{"compound": "O vacancy in a stack of orthorhombic Hf0.5Zr0.5O2 between TiN(111) electrodes", "system": "1.1 angstrom from the electrode's outer atomic plane at interface no. 1, bonding partners 3 Ti and 1 Zr, 6.3×10¹³ per square centimetre", "method": "HSE06", "remark": "one site in one model; the oxide holds a little charge at the Fermi level; run without spin; only its sign was checked against measurements", "ΔΦe, positive for increasing effective work function [eV]": -0.03}
{"compound": "H on O's site in a stack of monoclinic HfO₂(001) between TiN(111) electrodes", "system": "2.0 angstrom from the electrode's outer atomic plane at interface no. 1, bonding partners 2 Hf and 1 Ti, 6.3×10¹³ per square centimetre", "method": "r2SCAN", "remark": "one site in one model; only its sign was checked against measurements", "ΔΦe, positive for increasing effective work function [eV]": -0.05}
{"compound": "O on N's site in a stack of monoclinic ZrO2(010) between TiN(001) electrodes", "system": "4.2 Å inside the electrode from interface 1, at a site bonded to 6 Ti, 9.2×10¹³ per cm²", "method": "HSE06", "remark": "one site in one model; only its sign was checked against measurements", "ΔΦe, positive for increasing effective work function [eV]": 0.02}